Computed values

compound & case & theory & result \\
\hline
product complex (PC) for the ligand exchange Nb(CH$_{3}$)$_{3}$F$_{2}$(g) + Al(CH$_{3}$)$_{3}$(g) → Nb(CH$_{3}$)$_{4}$F(g) + Al(CH$_{3}$)$_{2}$F(g) & S = 0 & ωB97X-D3(BJ) & distance between the Nb and F atoms whose bond is broken in the reaction 2.14 Å; Mayer bond order (MBO) of the Nb–F bond cleaved during the reaction 0.32; distance between the Al and C atoms whose bond is broken in the reaction 4.48 Å; Mayer bond order (MBO) of the Al–C bond cleaved during the reaction 0.00; niobium–carbon distance for the bond that the reaction forms 2.16 Å; Nb-C Mayer bond order (bond formed by the reaction) 1.14 \\
the transition state of the gas-phase protolysis NbF5 + HBr → NbBrF4 + HF & singlet path & ωB97X-D3(BJ) & breaking Nb–F bond length 2.06 Å; Mayer bond order for the Nb-F bond being cleaved 0.51; breaking H–Br bond length 1.64 Å; Mayer bond order for the H-Br bond being cleaved 0.56; r_Nb–Br (forming bond) 2.74 Å; MBO of the forming Nb–Br bond 0.58 \\
the gas-phase protolysis NbF4I + HI → NbF3I2 + HF & - & ωB97X-D3(BJ) & distance between the Nb and F atoms of the reacting bond in the first reactant 1.84 Å; MBO(Nb–F) for the reacting bond in the first reactant 0.97; Nb partial charge in the first reactant (Hirshfeld scheme) 0.98 e; length of the hydrogen–iodine bond that reacts in the second reactant 1.61 Å; Mayer bond order of the second reactant's reacting hydrogen–iodine bond 0.99 \\